{"formula": "Sr₂BaBN₃", "sg": "No. 123", "xc": "r2SCANh", "calculated bandgap energy [eV]": 0.91}